r²SCAN+rVV10 run on tetragonal (P4mm) KNbO3(001) sandwiched between SrO-terminated SrVO3(001) electrodes under short-circuit conditions, 17 cation planes thick, ending in NbO2, cubic perovskite SrVO3 strained to fit the film, abrupt single-domain model, planes counted from the interface that the polarization points away from (remark: not checked against measurements) finished: density of states at the Fermi level in cation plane 13 = 0.70 per eV per cation, density of states at the Fermi level in cation plane 14 = 0.010 per eV per cation, density of states at the Fermi level in cation plane 15 = 0.73 per eV per cation, density of states at the Fermi level in cation plane 16 = 0.011 per eV per cation, density of states at the Fermi level in cation plane 17 = 0.86 per eV per cation
DLPNO-CCSD(T)/CBS//B3LYP-D4 plus ωB97M-V/SMD solvation run on aqueous cleavage of the Si-C bond of Si(OH)3-CH=CH2 (a cluster model of a low-k film, as made or after a plasma) by HF, with 3 extra explicit water molecules and 1 M etchant, via an associative route (remark: this method missed its lab check) finished: Gibbs energy barrier at 25 °C (largest rise from the reactants or any minimum reached first) = 143.9 kJ/mol, log10 of the Eyring rate per bond in s⁻¹ (25 °C, 1 mol/L of etchant) = -12.4
ωB97X-D3(BJ) run on transition state of the gas-phase reaction Si(CH3)3(NHSi(CH3)3) + SiH3NHSiH3 → Si(CH3)3(N(SiH3)2) + Si(CH3)3(NH2), singlet path; second reactant: a molecular model of an imide bridge; surface modeled: silicon nitride finished: Si-N distance (breaking bond) = 1.92 Å, Si-N Mayer bond order (breaking bond) = 0.75, H-N distance (breaking bond) = 1.86 Å, H-N Mayer bond order (breaking bond) = 0.08, Si-N distance (forming bond) = 2.30 Å, Si-N Mayer bond order (forming bond) = 0.42
r²SCAN+rVV10 run on H-covered Si(110), loss peak (mostly the Si-H stretch of SiH bonded to Ge and two Si) in the infrared difference spectrum (after less before, reacting groups only, field normal to the surface, 20 cm-1 line width) of the step H* + H* → H2(g) (at two bonded surface atoms (Si-H and Ge-H)), 1.3 nm² cell (remark: the product may have lower forms) finished: harmonic wavenumber = 2152 cm-1
rev-vdW-DF2//r²SCAN+rVV10 run on a-HfO2 (6.7 OH/nm²), reaction O-H* + HfCl4 → O-HfCl3* + HCl at a full inhibitor layer of bis(dimethylamino)dimethylsilane (bound by SiMe2(NMe2)2 + H* → SiC4H12N* + C2H7N; 1.7 per nm²), less one molecule per cell,, 1.19 nm² supercell (remark: not checked against measurements; from a constrained structure, not a true saddle; one patch of a glass that a learned potential made; the true top may be higher) finished: transition-state energy (relative to the separated reactants) = -1.07 eV, activation barrier (from the adsorbed state) = 0.71 eV, shift of the transition-state energy by the inhibitor (inhibited less uninhibited surface, each at its best site) = 0.25 eV
ωB97M-V without VV10//ωB97X-D3(BJ) run on gaseous BF2Cl, name: chlorodifluoroborane finished: dipole moment = 0.29 D, mean static electronic polarizability = 4.30 Å³
r²SCAN + a Boltzmann-Landauer line model run on polycrystalline θ-CuAl2 interconnect line with no liner, aspect ratio 2, 295 K, diffuse walls, grain length = line width (remark: not checked against measurements; some of the line model's inputs missed their lab checks) finished: resistivity from phonon scattering = 5.43 μΩ cm, resistivity added by wall scattering (10 nm wide trench) = 5.84 μΩ cm, resistivity added by wall scattering (20 nm wide trench) = 2.85 μΩ cm
PBE0-D3(BJ)/SMD//B3LYP-D4 run on reaction of the OH⁻ anion with Si(NH2)3–NHSi(CH3)3 (model compound for SiCN) that cleaves the Si–N linkage in water, with 3 extra explicit water molecules and 1 M etchant, via an associative route (remark: this method missed its lab check) finished: Gibbs energy of the reactant complex relative to the separated reactants (25 °C) = 24.4 kJ/mol, Gibbs energy of the first transition state relative to the separated reactants (Si-O forms, 25 °C) = 76.4 kJ/mol, Gibbs energy of the first intermediate relative to the separated reactants (adduct, 25 °C) = 47.9 kJ/mol, Gibbs energy of the second transition state relative to the separated reactants (H transfer, 25 °C) = 64.3 kJ/mol, Gibbs energy of the second intermediate relative to the separated reactants (adduct, 25 °C) = 50.9 kJ/mol, Gibbs energy of the product complex relative to the separated reactants (25 °C) = -16.4 kJ/mol
optB88-vdW//rev-vdW-DF2 run on adlayer of hfac on Cu(111), 1.41 nm² cell, hfac: hexafluoroacetylacetonate (remark: not checked against measurements; a forced packing, past saturation) finished: mean formation energy per adsorbate (4.3 per nm², against H2O(g), CH4(g), HF(g) and H2(g)) = 9.59 eV
DFT (PBEsol) run on wurtzite-structure AlN containing 16.7 at.% calcium and 8.33 at.% vanadium relative to total cations, 0 GPa, Al36Ca8V4N48 quasirandom supercell, single configuration, one polar domain (remark: not checked against measurements) finished: elastic constant C11 = 272 GPa, elastic constant C12 = 121 GPa, elastic constant C13 = 110 GPa, elastic constant C33 = 239 GPa, elastic constant C44 = 76 GPa
B2GP-PLYP-D3(BJ)//ωB97X-D3(BJ) run on gas-phase dissociative electron attachment e⁻ + AlMe2(iBu) → AlMe2 + iBu⁻ (remark: not checked against measurements) finished: thermochemical threshold energy at 0 K = 3.31 eV
ωB97M-V/SMD//B3LYP-D4 run on F⁻-induced Si–Sn bond scission in the SiGeSn model cluster Si(OH)3-SnH3 in water, with 3 extra explicit water molecules and 1 M etchant, via an associative route (remark: this method missed its lab check) finished: electronic energy of the product complex relative to the separated reactants = -129.9 kJ/mol
r²SCAN+rVV10 run on 6-atom molybdenum nucleus on the clean ZrN(100) surface, energetically best mounded or standing shape (remark: the program warned about an electronic state) finished: shortest Mo-Mo distance within the cluster = 2.19 Å, shortest distance to a surface N atom = 2.08 Å, net Bader charge on the cluster = -0.43 e, net Hirshfeld spin moment on the cluster = 0.1 μB, adhesion energy against the free cluster frozen in this shape (positive if bound) = 12.37 eV
r2SCAN meta-GGA run on amorphous InGaZnO_x (In/Ga/Zn molar ratio 2/1/3), In atom (neighbours O at 2.03, 2.15, 2.16, 2.16 and 2.30 Å; nearest metal Ga at 3.08 Å; 6.15 Å from the defect) at an O vacancy (charge +1; the missing O was bonded to 3 In and 1 Zn; nearest metals In at 2.3 Å, In at 2.4 Å, Zn at 2.5 Å, In at 2.8 Å and Ga at 3.0 Å) (remark: not checked against measurements; a learned potential made the glass; this method's Ga and In couplings were 30 to 70% too small in two measured radicals; the isotropic part lacks core polarization; this form is never the stable one in HSE06) finished: isotropic ¹¹⁵In hyperfine coupling = 38.3 MHz, principal ¹¹⁵In hyperfine value (smallest in size) = 37.5 MHz, principal ¹¹⁵In hyperfine value (middle in size) = 38.3 MHz, principal ¹¹⁵In hyperfine value (largest in size) = 39.1 MHz
r2SCAN meta-GGA run on substitutional aluminum on the indium site with additional hydrogen in the vicinity of the amorphous Al2O3/bixbyite In2O3(001) interface, in bixbyite In2O3, 6.6 Å from interface 1 (remark: one site in one model; one charge is only metastable; its depth differs with its charge; the same calculation in HSE06 missed its lab check) finished: transition level above valence band of bixbyite In2O3 (+3/+1) = -0.04 eV
rev-vdW-DF2 run on adsorbed CH on Rh(211) with preadsorbed O at 16.9 atoms/nm², surface cell area 1.07 nm² (remark: the surface itself rearranges; an adsorbed state may be short-lived; the layer has a lower arrangement that the search missed; may include a further rebuilding of the surface; the layer is metastable) finished: net Bader charge on the adsorbate = -0.16 e, work function change on adsorption = -0.31 eV, highest harmonic wavenumber of the adsorbate = 2970 cm-1